DFT results

Within r2SCAN meta-GGA, Si_O (next to 1 Zr) in Ruddlesden-Popper Ba2ZrO4 (1 in 20) is found to have an a-axis lattice constant of 4.216 angstrom, a c of 13.89 angstrom, an average distance from the dopant site to its nearest neighbor of 2.795 angstrom and a relative change in volume per atom of 4.102 %.
Within r2SCAN meta-GGA, ordered Cd0.8Zn0.2Se0.4Te0.6 [R3m] is found to have an a-axis lattice constant of 4.453 angstrom, a c of 54.66 angstrom, a volumetric mass density of 5.602 g/cc, an average nearest-neighbour interatomic distance of 2.668 angstrom and a minimum distance between any two atoms of 2.452 angstrom.
Within DFT (PBEsol), Pb substituting for Er in ErKS₂ [R-3m] (1/7 substitution) is found to have an a-axis lattice constant of 3.996 angstrom, a c of 21.68 angstrom, a mean dopant-site bond length (CN = 6) of 2.789 angstrom and a relative change in volume per atom of 0.817 %.
Within DFT (PBEsol), a (100) surface slab of Nb4SiBi2 (about 10 Å thick (on the ordered crystal's own axes)) is found to have an a-axis lattice constant of 4.919 angstrom, a unit-cell edge length b of 10.52 angstrom, an average nearest-neighbour interatomic distance of 2.643 angstrom and a geometric thickness (center to center of the outermost atoms) of 9.165 angstrom.
Within r2SCAN meta-GGA, Ag2ZnSnS2Te2 [Fmm2] is found to have an a-axis lattice constant of 8.091 angstrom, a unit-cell edge length b of 8.619 angstrom and a c of 12.51 angstrom.
Within r2SCAN meta-GGA, PbCdSn2Te4 [P2/m] is found to have an a-axis lattice constant of 7.768 angstrom, a unit-cell edge length b of 4.478 angstrom and a c of 7.800 angstrom.
Within DFT (PBEsol), a (100) surface slab of Sc2ZrIn (about 13 Å thick ({110} on the underlying tetragonal axes)) is found to have an a-axis lattice constant of 4.379 angstrom, a unit-cell edge length b of 9.094 angstrom, an average nearest-neighbour interatomic distance of 3.045 angstrom and a geometric thickness (center to center of the outermost atoms) of 10.93 angstrom.
Cu substituting for Ge in BaGa2Ge2 [P-3m1] (16.7% Cu) was studied in r2SCAN meta-GGA, where its a-axis lattice constant equals 4.336 angstrom, its c equals 7.619 angstrom, its mean dopant-site bond length (CN = 4) equals 2.465 angstrom and its relative change in volume per atom equals -0.075 %.
InAlP2 [Aem2] was studied in r2SCAN meta-GGA, where its a-axis lattice constant equals 8.054 angstrom, its unit-cell edge length b equals 8.036 angstrom and its c equals 11.34 angstrom.
Within r2SCAN meta-GGA, In_Ir in Ca2FeIrO6 [C2/m] (1 in 4) (remark: not the ground state; doubtful) is found to have an a-axis lattice constant of 9.458 angstrom, a unit-cell edge length b of 5.467 angstrom, a c of 5.507 angstrom, a mean dopant-site bond length (CN = 6) of 2.120 angstrom and a relative change in volume per atom of 1.773 %.
Within r2SCAN meta-GGA, MgPt6Pd [Fm-3m] is found to have an a-axis lattice constant of 7.856 angstrom.
TlBi2Cl7 [P-1] was studied in DFT (PBEsol), where its a-axis lattice constant equals 7.018 angstrom, its unit-cell edge length b equals 8.614 angstrom and its c equals 10.68 angstrom.